First-principles data

near-interface N_O plus H in an a-Al2O3/a-InGaZnO4 stack (distance from interface 2 into the amorphous InGaZnO4: 6.6 Å) was studied in HSE (remark: one site in one model; the passivant doesn't stay bonded at the defect; this method missed its lab check), where its A_iso(14N) of the atom with the highest spin population, q = +3 equals 30.5 MHz.

a gallium vacancy near the interface of Si3N4 with the two polar faces of Al0.25Ga0.75N (0.7 Å deep in Al0.25Ga0.75N, measured from interface 1 (metal-polar (0001) face of Al0.25Ga0.75N against Si3N4), 4 N neighbours) was studied in HSE (remark: one site in one model; this method missed its lab check), where its A_iso(14N) of the atom with the highest spin population, q = -2 equals 28.5 MHz.

interstitial N near the interface of SiO2 on Si3N4 (1.1 Å into the amorphous SiO2 from interface 2, bonded to 1 N + 1 Si at charge +1, bonded to 3 Si at charge -3) was studied in HSE (remark: one site in one model; this method missed its lab check), where its A_iso(14N) of the atom with the highest spin population, q = 0 equals 30.9 MHz.

an O vacancy with added NH near the a-Al2O3/a-In3GaZn2O8 interface (distance from interface 1 into the amorphous In3GaZn2O8: 0.4 Å) was studied in HSE (remark: one site in one model; the passivant doesn't stay bonded at the defect; its depth differs with its charge; this method missed its lab check), where its A_iso(14N) of the atom with the highest spin population, q = +4 equals 24.7 MHz.

Within HSE, N-decorated O vacancy near the interface of amorphous SiO2 on amorphous InGaZnO4 (interface model 2) (distance from interface 2 into the amorphous InGaZnO4: 0.5 Å) (remark: one site in one model; this method missed its lab check) is found to have an A_iso(14N) of the atom with the highest spin population, q = +4 of 47.3 MHz.